DFT results

Nb6Si3S3Te2Se in P31m; SCAN+rVV10; density of states within about 0.4 eV of the Fermi level 0.372 states/eV per atom
MgRh2Zn3Si2 in P3m1, Bi substituting for Si (site 1 of 2), 1 in 8; LDA; density of states within about 0.4 eV of the Fermi level 0.206 states/eV per atom
Mo2GaC MAX phase in P63/mmc, B substituting for C, 1 in 8; r²SCAN+D3(BJ)-ATM+SOC; density of states within about 0.4 eV of the Fermi level 0.533 states/eV per atom
Hf3 Si2 in No. 127; vdW-DF2; density of states within about 0.4 eV of the Fermi level 0.696 states/eV per atom
Al2 Cu3 Ti1 in No. 194; HSE06; density of states within about 0.4 eV of the Fermi level 0.360 states/eV per atom
Hf3MoC4 in P-1, N substituting for C (next to 5 Hf and 1 Mo), 1 in 16; r²SCAN; density of states within about 0.4 eV of the Fermi level 0.309 states/eV per atom
Co4 V1 Zr1 in No. 216; PBEsol (remark: doubtful); density of states within about 0.4 eV of the Fermi level 1.588 states/eV per atom; spin polarisation near the Fermi level -25.36 %; largest spin moment on one atom 0.807 μB
Ge1 Ru8 Si7 in No. 123, neutral Si vacancy defect (VSi) (site 3 of 5), 32 atoms per supercell; HSE06; density of states within about 0.4 eV of the Fermi level 0.159 states/eV per atom
Co2 Ga1 Hf1 in No. 194, substitutional W impurity at the Hf site (WHf), 12.5% W doping; r²SCAN; density of states within about 0.4 eV of the Fermi level 1.006 states/eV per atom
4Hb-TaSe2 in No. 194, substitutional Hf impurity at the Ta site (HfTa) (site 2 of 2), site fraction 1/12; rVV10; density of states within about 0.4 eV of the Fermi level 0.575 states/eV per atom
Ru2NiCu in P4/mmm; r²SCAN+SOC; density of states within about 0.4 eV of the Fermi level 1.169 states/eV per atom
Ba2 F2 Fe2 O1 Se2 in No. 139, neutral Fe self-interstitial (Fe_i), 36 atoms per supercell; PBEsol; density of states within about 0.4 eV of the Fermi level 0.448 states/eV per atom; spin polarisation near the Fermi level -59.73 %; net spin moment of the cell 33.83 μB; largest spin moment on one atom 3.218 μB
Pd12CuSb3 in P4/mmm; r²SCAN+SOC; density of states within about 0.4 eV of the Fermi level 0.497 states/eV per atom
2H Cu3Al martensite; r²SCAN+SOC; density of states within about 0.4 eV of the Fermi level 0.300 states/eV per atom
L12 Fe3Pt, substitutional Sb impurity at the Fe site (SbFe), site fraction 1/24; PBEsol; density of states within about 0.4 eV of the Fermi level 1.162 states/eV per atom; spin polarisation near the Fermi level -25.88 %; net spin moment of the cell 60.32 μB; largest spin moment on one atom 2.695 μB
Zr2GaC in R3m, Li substituting for Ga, 1 in 7; BEEF-vdW; density of states within about 0.4 eV of the Fermi level 0.525 states/eV per atom
HfZr5TiN7 in Cm, C substituting for N (site 6 of 7), 1 in 21; r²SCAN; density of states within about 0.4 eV of the Fermi level 0.326 states/eV per atom
Pd5 Ti3 in No. 72; vdW-DF3-opt1; density of states within about 0.4 eV of the Fermi level 0.803 states/eV per atom
Ti2CoCu3Al2 in Pm; rev-vdW-DF2; density of states within about 0.4 eV of the Fermi level 0.701 states/eV per atom
As5 Mo4 P3 in No. 8; PBEsol; density of states within about 0.4 eV of the Fermi level 0.337 states/eV per atom
RhCuAl2 in Fm-3m, neutral Rh vacancy, 32-atom cell; r²SCAN; density of states within about 0.4 eV of the Fermi level 0.361 states/eV per atom
Ag3 Sr3 Zn8 in No. 12, substitutional Ga impurity at the Zn site (GaZn) (5-fold site), site fraction 1/16; HSEsol; density of states within about 0.4 eV of the Fermi level 0.383 states/eV per atom
Nb3 Sb1 in No. 223, substitutional Ta impurity at the Nb site (TaNb), site fraction 1/24; r²SCAN; density of states within about 0.4 eV of the Fermi level 0.657 states/eV per atom
Na1 O9 Sr2 Ta3 in No. 164, neutral Ta vacancy defect (VTa) (site 1 of 2), 30 atoms per supercell; r²SCAN+D3(BJ); density of states within about 0.4 eV of the Fermi level 0.358 states/eV per atom